First-principles data

low quartz (silicon(IV) oxide), interstitial boron atom (Bᵢ), net magnetization 1 μB (q = +2), 0 μB (q = +1), metastable geometry for q = +1
functional: DD-r2SCAN
remark: one charge is never the lowest (negative U); one vibration describes it poorly; such barriers missed their lab check, and real ones can be far lower
Marcus barrier for electron capture in charge state +2: 0.35 eV
hole capture barrier E_b (classical, CCD, initial charge state q = +1): 0.98 eV
nonradiative hole capture barrier in the Marcus approximation, charge state +1 before capture: 0.61 eV